Computed values

Calculations on GaCrNbO6 in P42nm, #102 with r2SCAN+U yield a Cr quadrupolar coupling constant CQ (absolute value) of 30.0 MHz, a highest nuclear quadrupole resonance frequency of chromium of 15.4 MHz, a zz component of the Nb electric-field-gradient tensor in its principal axis system of 5.98 ×10²¹ V/m², a Nb-site field-gradient asymmetry parameter of 0.17, a Nb quadrupolar coupling constant CQ (absolute value) of 46.2 MHz and a highest nuclear quadrupole resonance frequency of niobium of 7.69 MHz.
Calculations on K2PaNpN4 in P2/m, #10 with r2SCAN shifted to the HSE06 gap yield a refractive index approximately perpendicular to (001) at a wavelength of 589 nm of 2.13, a principal refractive index at 589 nm (9° from a) of 2.79 and a refractive index along the b axis at 589 nm of 2.79.
With r2SCAN+U+rVV10, we obtain for Rb2NaCrI6 in C2/m, #12 a zz component of the Rb electric-field-gradient tensor in its principal axis system of 1.03 ×10²¹ V/m², a Rb-site field-gradient asymmetry parameter of 0.27, a Rb quadrupolar coupling constant CQ (absolute value) of 3.32 MHz, a highest nuclear quadrupole resonance frequency of rubidium of 1.68 MHz, a zz component of the Na electric-field-gradient tensor in its principal axis system of -0.29 ×10²¹ V/m² and a Na-site field-gradient asymmetry parameter of 0.19.
With r2SCAN meta-GGA, we obtain for MgTaRhIr in I-4m2 a colour parameter L* of 76, an a* coordinate in CIELAB color space of 0.00, a b* value of 2 and a C*ab of 2.
With r2SCAN+rVV10, we obtain for Na3PmDy2Te6 in C2/m, #12 a Dy–Te nearest-neighbor distance of 3.08 angstrom, a Pm–Te nearest-neighbor distance of 3.14 angstrom and a Na–Te nearest-neighbor distance of 3.18 angstrom.
Calculations on Rb2ZnI4 in P21/m, #11 with r2SCAN+rVV10 yield a theoretical E_gap of 3.6 eV.
Calculations on LuMgAu2 in Fm-3m, #225 with r2SCAN meta-GGA yield a reflectivity at 450 nm of 49 %, a reflectivity at 550 nm of 75 %, a reflectivity at 633 nm of 84 % and a reflectivity at 650 nm of 85 %.
Calculations on Pr3Ni4Ge4 in Immm, #71 with r2SCAN meta-GGA yield a formation enthalpy of -0.7 eV per atom.
Calculations on La4AuGeN in Cmcm, #63 with r2SCAN meta-GGA yield a DOS at EF of 0.16 per eV per atom.
Calculations on Li8IrO6 in R-3 with GW (G₀W₀@HSE06) yield a theoretical min. direct gap of 2.63 eV, a renormalisation factor Z at the valence-band maximum of 0.78 and a quasiparticle weight at the conduction band minimum of 0.78.
With r2SCAN meta-GGA, we obtain for Ta7Cr in R-3m a maximum integrated spin magnetization within an atomic sphere of 2.65 μB.
Calculations on As2Se3 in Pnma, #62 with r2SCAN+rVV10 shifted to the HSE06 gap yield a refractive index in the long-wavelength limit of 3.86, a clamped-ion dielectric permittivity ε(∞) of 14.9, an optical constant n at 589 nm of 4.91, a zero-frequency electronic birefringence Δn(0) of 0.920, a birefringence value (Δn) at λ = 589 nm of 1.839 and an absorption threshold for vertical transitions at α = 1 μm⁻¹ of 1.39 eV. In the lab, As2Se3 (amorphous) shows a refractive index of 2.83. In the lab, As2Se3 (phase not stated) shows an electronic permittivity of 10.5 (along a, 300 K).
Calculations on C8H9NO6 in P-1, #2 with r2SCAN+rVV10 shifted to the HSE06 gap yield a principal refractive index at 589 nm (56° from a) of 1.52, a 589 nm refractive index along an indicatrix axis inclined at 29° to b of 1.78 and a refractive index at 589 nm at 25° to the c axis of 1.89.
With r2SCAN meta-GGA, we obtain for Ta3Al in Pm-3n, #223 a real part of the dielectric function at 633 nm of 1.9 and an optical dielectric constant (imaginary part, 633 nm) of 29.
Calculations on MgCuGa5 in P4/mmm, #123 with r2SCAN meta-GGA yield a DOS at EF of 0.32 per eV per atom.
With r2SCAN meta-GGA, we obtain for PdIn in Cmcm, #63 a ⟨V_Bader⟩(Pd) of 18.9 Å³ and a ⟨V_Bader⟩(In) of 16.9 Å³.
Calculations on KNaCdSnS4 in I-4, #82 with r2SCAN+rVV10 yield an incompressibility of 30 GPa.
With r2SCAN meta-GGA, we obtain for Co2NiPd6 in C2/m, #12 a ρλ product along the least favorable axis of 11.4 ×10⁻¹⁶ Ω m² and a degree of spin polarization of the current of 48 %.
With HSE06 hybrid DFT, we obtain for BaLaNiNbO6 in P1, #1 a theoretical min. direct gap of 4.78 eV.
With r2SCAN meta-GGA, we obtain for SrBiF5 in Pbcm, #57 an electronic band gap at the r2SCAN level without SOC of 5.93 eV.
With r2SCAN+U, we obtain for Ba2Be2UO6 in R-3m, #166 a magnetic moment on the uranium atom of 1.67 μB.
With r2SCAN+U, we obtain for Bi2NiTcO6 in P21/c a number of electrons in occupied 6s states per Bi atom of 1.8, an occupied Bi 6s band center relative to the valence band maximum of -9.35 eV, a number of electrons in occupied 6p states per Bi atom of 1.3, an occupied Bi 6p band center relative to the valence band maximum of -5.12 eV, a number of electrons in occupied 3d states per Ni atom of 8.2 and an occupied Ni 3d band center relative to the valence band maximum of -3.98 eV.
Calculations on LiMoO2 in R-3m with r2SCAN+U yield a net spin moment of 0.0 μ_B/atom.
Calculations on CaScPt2Al in I-4m2, #119 with r2SCAN meta-GGA yield a DOS at EF of 0.48 per eV per atom.